Simulation summary

Experimentally, CrNbSi (Fe2P type, P-62m) has a density of 6.6 g/cm³ (direct density measurement). We ran r2SCAN meta-GGA on CrNbSi in #189 (without spin polarization) and found that its density is 6.90 g/cm³, its cohesive energy is 5.31 eV/atom and its states at Fermi level is 0.53 per eV per atom.
We ran r2SCAN meta-GGA on MnO6RuSr2 in #83 and found that its density is 6.08 g/cm³, its energy above competing phases is 14 meV/atom, its cohesive energy is 5.34 eV/atom and its states at Fermi level is 0.16 per eV per atom.
When Cs2Se8Si2Zn3 in #5 is calculated with r2SCAN+rVV10, the density is 4.95 g/cm³, the energy above competing phases is 76 meV/atom and the cohesive energy is 3.38 eV/atom.
When CrO3V in #161 is calculated with GGA-PBE, the density is 5.12 g/cm³, the energy above competing phases is 11 meV/atom, the cohesive energy is 5.89 eV/atom and the states at Fermi level is 0.43 per eV per atom.
When Be2FN in #46 is calculated with GGA-PBE, the density is 2.21 g/cm³ and the cohesive energy is 5.24 eV/atom.
Experimentally, BiTeBr (P3m1) has a density of 6.65 g/cm³. We ran optB86b-vdW on BiTeBr (bismuth tellurium bromide) in #156 and found that its density is 6.61 g/cm³ and its energy above competing phases is -39 meV/atom.
When GaMgPd2 in #225 is calculated with r2SCAN meta-GGA, the density is 8.56 g/cm³, the energy above competing phases is -13 meV/atom and the states at Fermi level is 0.37 per eV per atom.
When Pb3Lu2Te2O12 in P1 is calculated with GGA-PBE, the density is 8.37 g/cm³, the energy above competing phases is 44 meV/atom and the cohesive energy is 4.84 eV/atom.